First-principles data

When electrons in Zn3In2S6 [P3m1] is calculated with r2SCAN + SOC (remark: The undoped crystal's own electrons and holes change the coefficient by 10 μV/K or more up to 10¹⁸ per cm³ at 600 K and up to 10¹⁹ at 900 K, and the second set's often at heavier doping and lower temperature too. Those values hang on the gap, and on giving electrons and holes the same relaxation time. r2SCAN usually makes a gap too narrow. HSE06 gives these bands a gap of 0.74 eV), the Seebeck coefficient at 600 K (doping 1e+18 per cm³) is -228 μV/K, the Seebeck coefficient at 600 K (doping 1e+19 per cm³) is -191 μV/K and the Seebeck coefficient at 600 K (doping 1e+20 per cm³) is -72 μV/K. We ran r2SCAN + SOC on holes in moganite (SiO2) [C2/c] (remark: The holes are so heavy that they may hop rather than move in bands, which the calculation assumes) and found that its Seebeck coefficient at 600 K (doping 1e+18 per cm³) is 850 μV/K, its Seebeck coefficient at 600 K (doping 1e+19 per cm³) is 652 μV/K, its Seebeck coefficient at 600 K (doping 1e+20 per cm³) is 454 μV/K and its Seebeck coefficient at 600 K (doping 1e+21 per cm³) is 258 μV/K. When electron carriers in wolframite-type ScTaO₄ is calculated with HSE06 + SOC, the Seebeck coefficient at 600 K (doping 1e+18 per cm³) is -820 μV/K, the Seebeck coefficient at 600 K (doping 1e+19 per cm³) is -622 μV/K, the Seebeck coefficient at 600 K (doping 1e+20 per cm³) is -424 μV/K and the Seebeck coefficient at 600 K (doping 1e+21 per cm³) is -230 μV/K. We ran r2SCAN + SOC on electron carriers in monoclinic BaPd₂Se₄ [#11] (remark: The undoped crystal's own electrons and holes change the coefficient by 10 μV/K or more up to 10¹⁸ per cm³ at 600 K and up to 10¹⁹ at 900 K, and the second set's often at heavier doping and lower temperature too. Those values hang on the gap, and on giving electrons and holes the same relaxation time. r2SCAN usually makes a gap too narrow. HSE06 gives these bands a gap of 1.09 eV) and found that its Seebeck coefficient at 600 K (doping 1e+18 per cm³) is -523 μV/K, its Seebeck coefficient at 600 K (doping 1e+19 per cm³) is -347 μV/K, its Seebeck coefficient at 600 K (doping 1e+20 per cm³) is -160 μV/K and its Seebeck coefficient at 600 K (doping 1e+21 per cm³) is -35 μV/K. When electron carriers in triclinic RbNbO₃ [#2] is calculated with HSE06 + SOC (remark: The electrons are so heavy that they may hop rather than move in bands, which the calculation assumes), the Seebeck coefficient at 600 K (doping 1e+18 per cm³) is -746 μV/K, the Seebeck coefficient at 600 K (doping 1e+19 per cm³) is -548 μV/K, the Seebeck coefficient at 600 K (doping 1e+20 per cm³) is -350 μV/K and the Seebeck coefficient at 600 K (doping 1e+21 per cm³) is -158 μV/K. When valence-band holes in monoclinic Rb₃Co(CN)₆ [#14] is calculated with HSE06 + SOC (remark: The holes are so heavy that they may hop rather than move in bands, which the calculation assumes), the Seebeck coefficient at 600 K (doping 1e+18 per cm³) is 811 μV/K, the Seebeck coefficient at 600 K (doping 1e+19 per cm³) is 613 μV/K, the Seebeck coefficient at 600 K (doping 1e+20 per cm³) is 414 μV/K and the Seebeck coefficient at 600 K (doping 1e+21 per cm³) is 219 μV/K. We ran r2SCAN + SOC on electron carriers in orthorhombic CaO₂ [#33] and found that its Seebeck coefficient at 600 K (doping 1e+18 per cm³) is -833 μV/K, its Seebeck coefficient at 600 K (doping 1e+19 per cm³) is -635 μV/K, its Seebeck coefficient at 600 K (doping 1e+20 per cm³) is -437 μV/K and its Seebeck coefficient at 600 K (doping 1e+21 per cm³) is -240 μV/K. When valence-band holes in monoclinic Li₂B₂Se₅ [#15] is calculated with HSE06 + SOC, the Seebeck coefficient at 600 K (doping 1e+18 per cm³) is 618 μV/K, the Seebeck coefficient at 600 K (doping 1e+19 per cm³) is 421 μV/K, the Seebeck coefficient at 600 K (doping 1e+20 per cm³) is 239 μV/K and the Seebeck coefficient at 600 K (doping 1e+21 per cm³) is 113 μV/K. We ran HSE06 + SOC on electron carriers in hexagonal Zr₂SbP [#194] and found that its Seebeck coefficient at 600 K (doping 1e+18 per cm³) is -26 μV/K, its Seebeck coefficient at 600 K (doping 1e+19 per cm³) is -26 μV/K, its Seebeck coefficient at 600 K (doping 1e+20 per cm³) is -27 μV/K and its Seebeck coefficient at 600 K (doping 1e+21 per cm³) is -29 μV/K. We ran HSE06 + SOC on holes in Ag3In(AsO4)2 [C2/m] and found that its Seebeck coefficient at 600 K (doping 1e+18 per cm³) is 772 μV/K, its Seebeck coefficient at 600 K (doping 1e+19 per cm³) is 573 μV/K, its Seebeck coefficient at 600 K (doping 1e+20 per cm³) is 375 μV/K and its Seebeck coefficient at 600 K (doping 1e+21 per cm³) is 177 μV/K. We ran HSE06 + SOC on electron carriers in rhombohedral AgSb(SO₄)₂ [#148] and found that its Seebeck coefficient at 600 K (doping 1e+18 per cm³) is -554 μV/K, its Seebeck coefficient at 600 K (doping 1e+19 per cm³) is -357 μV/K, its Seebeck coefficient at 600 K (doping 1e+20 per cm³) is -175 μV/K and its Seebeck coefficient at 600 K (doping 1e+21 per cm³) is -58 μV/K. We ran HSE06 + SOC on valence-band holes in orthorhombic LiZnPO₄·H₂O [#33] (remark: The holes are so heavy that they may hop rather than move in bands, which the calculation assumes) and found that its Seebeck coefficient at 600 K (doping 1e+18 per cm³) is 805 μV/K, its Seebeck coefficient at 600 K (doping 1e+19 per cm³) is 607 μV/K, its Seebeck coefficient at 600 K (doping 1e+20 per cm³) is 408 μV/K and its Seebeck coefficient at 600 K (doping 1e+21 per cm³) is 209 μV/K.